Calculated properties

When SrY₅In₆ intermetallic [#71] is calculated with DFT (r2SCAN), the 4d-projected local density of states at the Fermi level per eV per strontium atom is 0.30, the 4d-projected local density of states at the Fermi level per eV per yttrium atom is 0.70, the 5s-projected local density of states at the Fermi level per eV per indium atom is 0.047 and the 5p-projected local density of states at the Fermi level per eV per indium atom is 0.23.
We ran DFT (r2SCAN) on Rh2PtB2 [Cc] and found that its mean Bader charge on rhodium atoms is -0.06 e, its mean Bader charge on platinum atoms is -0.32 e and its mean Bader charge on boron atoms is 0.22 e.
When La2YRhPd2Sn3 [Amm2] is calculated with DFT (r2SCAN), the volume is 23.0 Å3/atom.
When VP₅O₁₅ [#11] is calculated with r²SCAN+rVV10, the elastic modulus c46 is -3.2 GPa.
We ran DFT (r2SCAN) on V₄AuZnC₂ (vanadium gold zinc carbide) [#187] and found that its volume is 12.1 Å3/atom.
When Y₄Rh₃Zn intermetallic [#47] is calculated with DFT (r2SCAN), the average Bader volume of Y is 15.2 Å³, the average Bader volume of Rh is 26.7 Å³ and the average Bader volume of Zn is 23.2 Å³.
When C5H8Cl8N6O4P6 [P-1] is calculated with r²SCAN+rVV10, the average Bader volume of C is 7.1 Å³, the average Bader volume of H is 5.8 Å³, the average Bader volume of P is 4.1 Å³, the average Bader volume of O is 14.9 Å³, the average Bader volume of N is 18.8 Å³ and the average Bader volume of Cl is 32.0 Å³.
When the 121Sb Mössbauer spectrum of InSbSe [#8] is calculated with r²SCAN+rVV10, the ⟨δ⟩ relative to InSb is -2.27 mm/s.
When Ba₂Mg₄InSi₃ (barium magnesium indium silicide) [#115] is calculated with DFT (r2SCAN), the silicon 3p occupation number per atom is 4.1 and the occupied Si 3p band center relative to the Fermi level is -1.75 eV.
When La2Ni3CuAs4 [P-4m2] is calculated with DFT (r2SCAN), the 5d-projected local density of states at the Fermi level per eV per lanthanum atom is 0.25, the 4f-projected local density of states at the Fermi level per eV per lanthanum atom is 0.080, the 3d-projected local density of states at the Fermi level per eV per nickel atom is 0.45, the 3d-projected local density of states at the Fermi level per eV per copper atom is 0.10, the 4s-projected local density of states at the Fermi level per eV per arsenic atom is 0.020 and the 4p-projected local density of states at the Fermi level per eV per arsenic atom is 0.23.
When 33R-SiC [#160] is calculated with DFT (r2SCAN), the in-plane (ab) electron effective mass is 0.35 m₀ and the electron m* (∥ c) is 2.3 m₀. In experiments on SiC (4H, P63mc), the electron mass is 0.42 m_e (in the basal plane, 300 K, average perpendicular to c). In experiments on SiC (6H, P63mc), the electron mass is 2 m_e (along c, M-L direction).
When MgCuAu₄ intermetallic [#12] is calculated with DFT (r2SCAN), the modulus of rigidity is 24.4 GPa, the E-modulus is 68.9 GPa, the Poisson's ratio is 0.41, the volumetric mass density is 14.7 g/cm³, the bulk modulus of elasticity is 128 GPa and the universal anisotropy is 5.5.
We ran r²SCAN+rVV10 on La₃HfAs₄ (lanthanum hafnium arsenide) [#65] and found that its calculated Eg^SOC is 0.00 eV.
When PdAuAl intermetallic [#63] is calculated with DFT (r2SCAN), the free-carrier plasma energy without interband screening is 7.57 eV, the smallest eigenvalue of the unscreened plasma frequency tensor is 6.79 eV, the lowest plasmon energy is 16.62 eV, the −Re(ε)/Im(ε) at a wavelength of 633 nm is 1.9, the solar absorptivity of the opaque material is 27 % and the daylight transmission at 10 nm thickness is 52 %.
We ran hybrid DFT (HSE06) on InSn₂Te₄ (indium tin telluride) [#122] and found that its calculated Eg^SOC is 0.00 eV.
We ran DFT (r2SCAN) on Zr8Bi [I4/mmm] and found that its g(EF) is 1.12 per eV per atom.
We ran DFT (r2SCAN) on LiIO4 [P21/c] and found that its mh* (9° from c) is 4.0 m₀, its hole effective mass along the b axis is 6.7 m₀ and its effective hole mass along a direction tilted 9° from the normal to the b–c plane is 17 m₀.
When Pd₆CuAg intermetallic [#123] is calculated with DFT (r2SCAN) (remark: metallic, and in good metals electrons carry most of the heat), the bulk-to-shear modulus ratio is 3.38, the longitudinal sound velocity is 4.52 km s⁻¹, the shear wave velocity is 2.08 km s⁻¹, the Debye velocity is 2.35 km s⁻¹, the Debye characteristic temperature is 285 K and the lower limit of lattice thermal conductivity is 0.80 W/(m K).
When In2IrO6 [Pnnm] is calculated with r²SCAN shifted to the HSE06 gap, the calculated absorption threshold measured from the band-gap energy is 0.13 eV, the direct absorption edge (α = 10 μm⁻¹) is 2.14 eV, the coefficient of direct absorption for 589 nm light is 7.4 per μm and the photovoltaic efficiency limit of a 0.5 μm film from direct optical transitions is 25.0 %.
When CsC4O3N2H4I [P-1] is calculated with DFT (r2SCAN), the mean Bader charge on cesium atoms is 0.90 e, the mean Bader charge on carbon atoms is 1.25 e, the mean Bader charge on oxygen atoms is -1.24 e, the mean Bader charge on nitrogen atoms is -1.34 e, the mean Bader charge on hydrogen atoms is 0.32 e and the mean Bader charge on iodine atoms is -0.76 e.
We ran DFT (r2SCAN) on Pd3Ge [I4/mcm] and found that its 4d-projected local density of states at the Fermi level per eV per palladium atom is 0.12, its 4s-projected local density of states at the Fermi level per eV per germanium atom is 0.052 and its 4p-projected local density of states at the Fermi level per eV per germanium atom is 0.096.
We ran DFT (r2SCAN) on LaRh2Cu3 [P6/mmm] and found that its CIELAB lightness L* is 82, its color coordinate a* is 5, its b* is 2 and its CIELAB chroma C* is 5.
We ran r²SCAN+U+rVV10 on Rb₃KCr₂Cl₉ (rubidium potassium chromium chloride) [#164] and found that its volume is 27.5 Å3/atom.
When Ba₃AuIn intermetallic [#69] is calculated with DFT (r2SCAN), the density of states at the Fermi energy including spin-orbit interaction is 0.79 per eV per atom.
When MgScZr2N4 [Imma] is calculated with DFT (r2SCAN), the elastic modulus c11 is 413 GPa, the elastic modulus c12 is 90.9 GPa, the elastic modulus c13 is 126 GPa, the elastic modulus c22 is 451 GPa, the elastic modulus c23 is 116 GPa and the elastic modulus c33 is 404 GPa.
We ran DFT (r2SCAN) on Ti3V3Pt2 [R32] and found that its bulk resistivity times mean free path along the axis where the product is largest is 23.5 ×10⁻¹⁶ Ω m².
When TbRbSeS [#160] is calculated with r²SCAN+rVV10, the electron effective mass m* is 0.53 m₀.
We ran r²SCAN+rVV10 on Ca₃SbP [#62] and found that its mean Bader charge on calcium atoms is 1.42 e, its mean Bader charge on antimony atoms is -2.11 e and its mean Bader charge on phosphorus atoms is -2.15 e.
When Sr₂RuN₂ (strontium ruthenium nitride) [#139] is calculated with DFT (r2SCAN), the modulus of rigidity is 39.0 GPa, the E-modulus is 99.4 GPa, the Poisson's ratio is 0.27, the volumetric mass density is 5.26 g/cm³, the bulk modulus of elasticity is 72.0 GPa and the universal anisotropy is 0.49.
When Ag₂PSe₃ [#19] is calculated with DFT (r2SCAN), the energy separation ΔE to the next valence band is 0.00 eV.
When Rb₃AmF₈ (rubidium americium fluoride) [#139] is calculated with hybrid DFT (HSE06), the calculated electronic band gap is 2.45 eV.
We ran DFT (r2SCAN) on Fr2NaHgF6 [Fm-3m] and found that its volume magnetization μ0M is 0.062 T and its DOS spin polarization at EF is -100 %.